Calculated properties

With HISS, we obtain for Li2PbMnCl6 in R-3, rhombohedral an elastic stiffness constant C33 of 52.58 GPa, an elastic stiffness constant C44 of 13.51 GPa, a highest Gamma-point phonon wavenumber of the calculated cell of 279.7 cm⁻¹, a largest on-site spin moment of 4.652 μ_B, a polycrystalline Poisson's ratio ν (Hill average) of 0.309 and an aggregate compressional wave velocity V_P of 3.763 km/s.

Calculations on AgAl3AsPTe2 in I212121, orthorhombic with TPSS (remark: doubtful: it includes the strain energy of another functional's geometry) yield a formation enthalpy of -0.39 eV atom⁻¹.

Calculations on a neutral N interstitial in Sr3VN3 in Cmcm (28-atom cell, from the pure elements) with DFT-PBEsol yield a ΔE_f of -0.56 eV.

Calculations on the (110) surface of V4WIr5 in P4/mmm (3.9 Å film) with HISS (remark: doubtful) yield an electronic density of states near the Fermi level (within about 0.2 eV) of 0.675 states/eV per atom.